We ran PBE0-D3(BJ)//ωB97X-D3(BJ) on gaseous Mn(NH2)(CO)3⁺ (sextet, cation of: amidotricarbonylmanganese) (remark: a ground state's spin is unsure) and found that its E_elec(S = 3/2) − E_elec(S = 5/2) is 0.26 eV.
We ran r2SCAN-D4//ωB97X-D3(BJ) on gaseous MnCp(CO)(PH3)⁺ (sextet, cation of: carbonyl(cyclopentadienyl)(phosphine)manganese) (remark: a ground state's spin is unsure) and found that its E_elec(S = 3/2) − E_elec(S = 5/2) is -0.44 eV.